Within DD-PBE0 on HSE06 geometries, the V_Si-B_Si associate in silicon (Si) (charge 0, spin 1/2, about Cs symmetry, nucleus: Si with 4 Si at 2.36 Å, 5.89 Å from the atom with the most spin) is found to have a site spin magnetisation (Voronoi-cell integration) of 0.013 electrons.
V_O near the a-Al2O3/a-InGaZn4O7 interface (3-coordinated site (all Al) in a-Al2O3, 5.2 Å away from interface 1, E_F at the top of the a-InGaZn4O7 valence band, μ set by molecular O2) was studied in r²SCAN (remark: one site in one model; a nearby site is lower; a lower state of another sort isn't counted; includes a wider rearrangement of the stack; not converged with the cell's size; a lower structure may be missing; not checked against measurements), where its ΔE_f, charge state +2 equals 0.75 eV.
The reaction O-H* + HfCp(NMe2)3 → O-Hf(C5H5)(NMe2)2* + HNMe2 (HfCp(NMe2)3 = (cyclopentadienyl)tris(dimethylamido)hafnium) on native oxide of tungsten, modeled as amorphous WO3 with 4.1 OH per nm² (surface cell area 1.46 nm², p = 10 Pa) was studied in transition-state theory on r²SCAN+rVV10 (remark: not checked against measurements; an upper limit; one patch of a glass that a learned potential made), where its E_A (Arrhenius) for volatile product desorption at 250 °C equals 0.78 eV, its log10 of the product desorption prefactor in s⁻¹ (250 °C) equals 18.5 and its log10 of the desorption rate constant of the gaseous product in s⁻¹ at 250 °C equals 11.0.
Within rev-vdW-DF2, the Si-terminated Mo3Si(110) surface with one Si atom at 3.2 Å depth replaced by C (C shifts off the site during geometry optimization) (remark: this method missed its lab check on pure metals) is found to have a ΔE_sub for C replacing Si, with μ(C) = E(CH4, gas) − 2 E(H2, gas) and μ(Si) = E(solid Si) per atom of 4.74 eV.
a freestanding (100)-oriented tetragonal HfO2 (P42/nmc) thin film with a thickness of 8 cation layers (indexing cell 3.6 Å × 3.6 Å × 5.2 Å, H2O uptake of 1 per 37 Å² per side) was studied in r²SCAN+rVV10 (remark: this method missed its lab check; it may have no barrier to the lower form; rough, as the bare film leaves this phase; only metastable), where its binding energy per adsorbed H2O relative to the pristine film (negative for favorable binding) equals -1.607 eV.
Within ωB97M(2)//PBE0-D3(BJ), the gas-phase reaction SnH3(NHtBu) → SnH3(NH2) + Me2C=CH2 (remark: not checked against measurements) is found to have a ΔH^‡(298 K), single step of 275.6 kJ mol⁻¹.
Within PBE0-D3(BJ)/SMD//B3LYP-D4, the aqueous oxidation of the Si-Si bond of Si(SiH3)(OH)2-SiH3 (a cluster model of silicon) by HO2⁻ (3 further explicit waters, etchant at 1 mol/L, multistep oxidation) (remark: this method missed its lab check; the change with temperature is unreliable) is found to have a log10 of the Eyring rate constant per bond (s⁻¹) at 80 °C and 1 M etchant of 6.9.
The point defect Mn_i in beta-silicon nitride (P6_3/m) (ground-state configuration along the migration path) was studied in GGA-PBEsol (remark: not checked against measurements), where its V_rel (q = 0) equals 2.2 Å³.
Within LAK, C_O in orthorhombic Hf0.5Zr0.5O2 between TiN(111) electrodes with 5.6 extra O per nm² (host: orthorhombic Hf0.5Zr0.5O2, site coordination: 2 Hf + 1 Zr, distance from electrode surface plane: 6.7 Å at interface 1, density: 6.3×10¹³ cm⁻²) (remark: one site in one model) is found to have a defect-to-electrode electron transfer (Bader charge analysis) of -0.81 and a Bader partial charge of C of -1.88 e.
Within r²SCAN+rVV10//rev-vdW-DF2, the reaction RhCp(CO)2* + O* → Rh(cyclo[CCHCHCHCH])(CO)2* + OH* on Rh(111) precovered with 5.1 O per nm² (surface cell area 1.57 nm²) (remark: the same calculation in rev-vdW-DF2 missed its lab check on clean surfaces' barriers; the slab's lower magnetic state isn't used; the clean surface's cell may differ in width; it binds differently on the clean surface) is found to have a change in apparent activation energy relative to the clean surface, both measured from the gas phase of 1.51 eV.
Within ωB97X-D3(BJ), the transition state for the gas-phase ligand-exchange reaction MoO2F2 + AlH3 → MoH(O)2F + AlH2F (singlet pathway, elementary step 2 of 2) is found to have a Mo-F bond length (bond that breaks during the reaction) of 2.33 angstrom, a Mayer bond order of the reaction's scissile Mo–F bond of 0.20, an Al-H bond length (bond that breaks during the reaction) of 2.33 angstrom, a Mayer bond order of the reaction's scissile Al–H bond of 0.09, a Mo–H separation for the bond created by the reaction of 1.72 angstrom and a Mo-H MBO (bond formed on reaction) of 0.86.
Within r²SCAN, hydrogen interstitial in a-InGaZnO4 (charge state q = -1, hydroxyl with r(O–Zn) = 1.98, 2.14 Å, r(O–In) = 2.36 Å and r(H···O) = 2.44 Å to the next O) (remark: a learned potential made the glass; this method's wavenumbers just missed their lab check) is found to have a harmonic vibrational frequency of the O-H stretch of 3728 1/cm, an O–H distance of 0.967 angstrom and a Bader net charge on hydrogen of 0.57 e.
Within PW6B95-D3(BJ)//ωB97X-D3(BJ), Ni(dmap)2 + H → Ni(CH3N(CH3)CH2C(CH3)O)(dmap) + H2 (abstraction, gas phase) (dmap: 1-dimethylamino-2-propoxide) (remark: the same calculation in ωB97M-V missed its lab check on activation energies) is found to have an enthalpy of activation at 298 K (doublet pathway, from separated reactants) of -7.1 kJ mol⁻¹.
Within binary-encounter-Bethe (BEB) theory on Hartree-Fock orbitals with an ωB97M-V threshold, gaseous BMe2 (name: dimethylboron) (remark: not checked against measurements) is found to have a total cross section for ionization by electron impact at 50 eV of 7.86 Å², a total cross section for ionization by electron impact at 70 eV of 8.20 Å², a total cross section for ionization by electron impact at 100 eV of 7.86 Å², a total cross section for ionization by electron impact at 200 eV of 6.09 Å², a total cross section for ionization by electron impact at 500 eV of 3.51 Å² and a total cross section for ionization by electron impact at 1000 eV of 2.11 Å².
Within rev-vdW-DF2//r²SCAN+rVV10, the etch reaction AlF3(s) + 3 HNMe2(g) → Al(NMe2)3(g) + 3 HF(g) of bulk AlF3 (R-3c) (remark: only r2SCAN+rVV10 has a lab check's verdict) is found to have a ΔE_overall per atom removed of 5.85 eV.
Within r²SCAN+rVV10//PBE0-D3(BJ), the gas-phase reaction AlH2(acac) → AlH(CH3C(O)CHC(CH2)O) + H2 (acac: acetylacetonate) (remark: the same calculation in ωB97M-V missed its lab check) is found to have an enthalpy change for the reaction at 298 K of 122.4 kJ mol⁻¹.
Within optB88-vdW//rev-vdW-DF2, the reaction Al(acac)(CH3)* → Al(CH3)* + acac* on Ru(0001) (acac: acetylacetonate) (remark: this method puts whole depositions too far uphill) is found to have an energy change of the surface reaction, each species adsorbed on its own of 0.96 eV.
the reaction Ir(EtCp)(chd)* + O* → Ir(cyclo[C(CHCH3)CHCHCHCH])(chd)* + OH* on Ir(211) (chd: 1,3-cyclohexadiene) was studied in rev-vdW-DF2, where its d(C–H) at the transition state for the bond being cleaved equals 1.44 angstrom, its transition-state H–O distance for the bond being formed equals 1.15 angstrom, its TS imaginary mode frequency with a frozen slab (absolute value) equals 1164 1/cm, its net atomic Bader charges summed over the adsorbate in the transition state equals -0.63 e and its ZPE correction to E_a,fwd equals -0.18 eV.
Within HSE06-D3(BJ)//r²SCAN+rVV10, bis(ethylcyclopentadienyl)ruthenium adsorbed on amorphous Al2O3 with no terminating surface groups (1.11 nm² supercell) (remark: not checked against measurements; includes a rearrangement of the surface; one patch of a glass that a learned potential made) is found to have an energy change on adsorption of the intact molecule (negative if bound) of -1.77 eV.
HfCp(NMe2)3 adsorbed on bare rutile TiO2(110) (coverage 0.87 per nm², reacted: split into HfC9H17N2 (on O and Ti) and C2H6N (on Ti), 1 Hf-N bond opened) was studied in HSE06-D3//r²SCAN+rVV10 (remark: not checked against measurements; depends on the slab's thickness; other products may be lower), where its reactive adsorption energy relative to the gas-phase molecule (negative = exothermic) equals -3.20 eV.
Within HSE06, the V_O-F_O associate in α-quartz silica (P3_221) (charge 0, spin 1/2, about C1 symmetry, nucleus: O with 2 Si at 1.62 to 1.65 Å, 1.65 Å from the atom with the most spin, the higher in isotropic coupling's size of 2 such) is found to have a smallest-magnitude principal value of the ¹⁷O hyperfine tensor of -2.41 MHz, a principal component of A(¹⁷O) with the second-largest magnitude of -3.33 MHz, a largest-magnitude principal value of the ¹⁷O hyperfine tensor of -30.8 MHz and a core-polarization contribution to the ¹⁷O isotropic hyperfine coupling constant of 7.16 MHz.
Within RPBE//rev-vdW-DF2, MoO2Br2* → MoO2Br* + Br* on Mo(110) precovered with 10.7 H/nm² (surface cell area 1.12 nm²) (remark: it may split as it lands; the layer rearranges into a higher form than its reference, and a lower one may exist) is found to have an E_TS − E_IS, with the adsorbed reactant as initial state of 0.15 eV.
Within ωB97M-V/C-PCM//B3LYP-D4 with no outer waters and a literature proton hydration energy, the aqueous deprotonation step [CoF4(H2O)2]⁻ → [CoF4(OH)(H2O)]²⁻ + H⁺ (remark: the same calculation in ωB97M-V/SMD missed its lab check) is found to have a −log K_a at 25 °C of 12.6.
Within ωB97X-D3(BJ), gaseous GeMeI2⁺ (singlet, cation of: diiodo(methyl)germanium) is found to have a Ge–C separation of 1.916 angstrom, a centre-to-ligand Ge–I distance of 2.389 angstrom, a smallest C–Ge–I bond angle of 120 °, a largest carbon–germanium–iodine bond angle of 121 ° and an I-Ge-I bond angle of 118 °.